First-principles data

* PtTiTe4 (P2/m): PBE+D3(BJ) ΔE_f -0.43 eV atom⁻¹
* In8Se7S (P3m1): DFT (LDA) (remark: doubtful: it includes the strain energy of another functional's geometry) ΔE_f -0.50 eV atom⁻¹
* ordered In0.8Al0.2As (R3m): MACE-MPA-0 (machine-learned potential) ΔE_f -0.27 eV atom⁻¹
* Ti3WSi8 (Amm2): DFT-PBE (remark: doubtful: it includes the strain energy of another functional's geometry) ΔE_f -0.27 eV atom⁻¹
* HgCd3S2Se2 (Pm): PBEsol+D3(BJ) (remark: doubtful: it includes the strain energy of another functional's geometry) ΔE_f -0.42 eV atom⁻¹
* BiPTa2O4S4 (Cm): DFT-PBEsol ΔE_f -1.40 eV atom⁻¹
* Ga3Ag3TaY (P-4m2): MS2 (remark: doubtful: it includes the strain energy of another functional's geometry) ΔE_f -0.14 eV atom⁻¹
* BaAl2ZrO6 (R32): DFT (LDA) (remark: doubtful: it includes the strain energy of another functional's geometry) ΔE_f -3.24 eV atom⁻¹